Crystal	Space group	System	Functional	Remark	Result
4H-carborundum	P63mc	nearest-neighbor Mg_Si–Mg_Si pair, 4H polytype, charge 0, spin 2, on the hexagonal site of Si and the quasi-cubic site of Si, about C1 symmetry, nucleus: Si with 4 C at 1.82 to 1.89 Å, 1.82 Å from the atom with the most spin	r2SCAN on HSE06 geometries	a state with opposed spins is lower; the ground state is unsure	∫(ρ↑ − ρ↓) dV over the atom's Voronoi cell 0.010 electrons
elemental silicon	-	Be_Si defect, charge -1, spin 1/2, about Cs symmetry, nucleus: Si with 4 Si at 2.36 to 2.37 Å, 2.36 Å from the atom with the most spin, mean of 2 alike	HSE06 hybrid DFT	probably depends on the cell's size	∫(ρ↑ − ρ↓) dV over the atom's Voronoi cell 0.021 electrons; integrated p spin density inside the atomic PAW sphere 0.007 electrons; d-projected spin magnetization within the atom's PAW sphere 0.002 electrons
zinc-blende GaP	F-43m	vacancy of P next to interstitial H, charge -1, spin 1/2, about Cs symmetry, nucleus: Ga with 4 P at 2.36 to 2.37 Å, 3.96 Å from the atom with the most spin, mean of 2 alike	HSE06 hybrid DFT	-	∫(ρ↑ − ρ↓) dV over the atom's Voronoi cell 0.020 electrons; spin-up minus spin-down s occupation in the atom's PAW sphere 0.006 electrons; integrated p spin density inside the atomic PAW sphere 0.009 electrons; d-projected spin magnetization within the atom's PAW sphere 0.004 electrons
monoclinic hafnium(IV) oxide	-	nearest-neighbor C_O–S_O pair, charge +1, spin 1/2, on the O site with 3 Hf at a mean 2.08 Å and the O site with 3 Hf at a mean 2.08 Å, about C1 symmetry, nucleus: Hf with 6 O at 2.03 to 2.27 Å, 1 C at 2.25 Å and 1 S at 3.22 Å, 2.25 Å from the atom with the most spin	PBEsol on HSE06 geometries	-	∫(ρ↑ − ρ↓) dV over the atom's Voronoi cell 0.015 electrons
cubic Y2O3	Ia-3	Bi on Y's site, charge +1, spin 1/2, on the Y site with 6 O at a mean 2.28 Å, about S6 symmetry, nucleus: Y with 6 O at 2.22 to 2.37 Å, 3.55 Å from the atom with the most spin, mean of 6 alike	PBEsol on HSE06 geometries	this charge is never the stable one	∫(ρ↑ − ρ↓) dV over the atom's Voronoi cell 0.003 electrons
ordered Hf0.5Zr0.5O2	Pc	nearest-neighbor W_Hf–H_i pair, polar orthorhombic phase, Hf and Zr in alternate (001) planes, charge +1, spin 1, about C1 symmetry, nucleus: Hf with 7 O at 2.04 to 2.26 Å, 3.48 Å from the atom with the most spin	r2SCAN on HSE06 geometries	-	∫(ρ↑ − ρ↓) dV over the atom's Voronoi cell 0.005 electrons
monoclinic zirconium(IV) oxide	-	nearest-neighbor Hf_Zr–Ta_Zr pair, charge 0, spin 1/2, about C1 symmetry, nucleus: Zr with 7 O at 2.05 to 2.29 Å, 3.44 Å from the atom with the most spin	r2SCAN on HSE06 geometries	-	∫(ρ↑ − ρ↓) dV over the atom's Voronoi cell 0.017 electrons
zinc blende Si0.5Ge0.5	-	nearest-neighbor P_Ge–P_Si pair, an ordered alloy, charge +1, spin 1/2, about C3v symmetry, nucleus: Si with 4 Ge at 2.40 Å, 7.95 Å from the atom with the most spin, mean of 3 alike	DD-PBE0 on HSE06 geometries	-	∫(ρ↑ − ρ↓) dV over the atom's Voronoi cell 0.015 electrons